DFT results

InAsP$_{6}$ [R3m] by HSE06 → calculated energy band gap 0.00 eV
BeBi [Pmma] by optB86b-vdW → calculated energy band gap 0.00 eV
In$_{3}$AlN$_{4}$ [P3m1] by r2SCAN → calculated energy band gap 0.60 eV
potassium trithiostannate [Pnma] by HSE06 → calculated energy band gap 1.83 eV
Mn3Ge [I4mm] by r2SCAN → calculated energy band gap 0.00 eV; vs observed: Mn3Ge (phase not stated): band gap = 0 eV (a metal, no gap)
CaSnAs2 [I-42d] by DD-r²SCANH with spin-orbit coupling → calculated energy band gap 1.65 eV
B2O3 [Pbcn] by PBE0 → calculated energy band gap 11.34 eV; vs observed: B2O3 (α, hexagonal, P3121): band gap = 9.0 eV
NaInS2 [R-3m] by HSE06+D3 → calculated energy band gap 2.88 eV; vs observed: band gap = 2.3 eV
BiSe [R3m] by LDA → calculated energy band gap 0.00 eV
Li4CdSi2Te3Se4 [C2] by HSE06 → calculated energy band gap 3.04 eV
RbNaPbTiO$_{4}$ [R3] by r2SCAN → calculated energy band gap 4.46 eV
K$_{2}$TaNbO$_{6}$ [Pm], treated as non-magnetic by HSE06 → calculated energy band gap 3.71 eV; vs observed: KTa0.5Nb0.5O3 (alloy): band gap = 3.6 eV
Ti$_{2}$HgH [P4/nmm] by r2SCAN → calculated energy band gap 0.00 eV
AlSeF$_{7}$ [P-1] by evGW0 → calculated energy band gap 10.33 eV
Ge$_{4}$TeSe$_{3}$ [P3m1] by r2SCAN → calculated energy band gap 0.10 eV
Zn$_{2}$GaVN$_{4}$ [Pbca] by HSE06 → calculated energy band gap 3.02 eV
KTmZrSe$_{4}$ [P2$_{1}$/c] by HSE06 (remark: 4f levels left out) → calculated energy band gap 1.87 eV
Ba7MgIr8F48 [P-1] by HSE06 → calculated energy band gap 2.00 eV
P2Te3O14 [R-3m] by r²SCAN+D4 → calculated energy band gap 1.77 eV
Al2WO6 [Pnma] by DD-r²SCANH with spin-orbit coupling → calculated energy band gap 5.00 eV
AgS$_{2}$ [Pbcm] by r²SCAN+rVV10 → calculated energy band gap 0.00 eV
Ca$_{7}$Ge$_{2}$S$_{6}$ [R-3m] by HSE06 → calculated energy band gap 0.28 eV
AgHg$_{2}$BSe$_{4}$ [I-4] by HSE06 → calculated energy band gap 0.67 eV
In$_{8}$Ga$_{7}$Al$_{16}$IrO$_{48}$ [P2] by HSE06 → calculated energy band gap 2.35 eV
Zn$_{4}$FeAlO$_{7}$ [P2/m] by r²SCAN+U → calculated energy band gap 2.04 eV
Cu$_{2}$CdSiS$_{4}$ [Pnma] by HSE06 → calculated energy band gap 2.17 eV; vs observed: Cu2CdSiS4 (orthorhombic, Pmn21): band gap = 2.45 eV
BeTiN2 [P63mc] by r2SCAN → calculated energy band gap 1.47 eV
RbSnGeSiP$_{3}$ [Pnma] by HSE06 → calculated energy band gap 1.78 eV
Ca$_{15}$Ge$_{8}$SiO$_{32}$ [P1] by r2SCAN → calculated energy band gap 3.01 eV
Pt$_{4}$Zn$_{11}$Al [C2/m] by r2SCAN → calculated energy band gap 0.00 eV
LiMg$_{2}$MnN$_{4}$ [Pmn2$_{1}$], treated as non-magnetic by r²SCANh → calculated energy band gap 1.74 eV
Ba$_{4}$As$_{2}$Se [I-42d] by HSE06 → calculated energy band gap 1.84 eV